DFT-PBEsol predicts that HfVN2 (P4/mmm) has a ρ of 10.54 g/cm3, a mean nearest-neighbor separation of 2.163 Å, a unit-cell parameter a of 3.059 Å, a c-axis lattice parameter of 4.334 Å and a ⟨d⟩ from the V site to its 6 NNs of 2.164 Å.
SevenNet-0 (machine-learned potential) predicts that K2TaNbS6 (Fm-3m) has a Hill shear modulus of 33.41 GPa, a modulus of elasticity (Hill average) of 85.97 GPa and a relative total energy (Pmm2 phase taken as zero) of 94.82 meV/atom.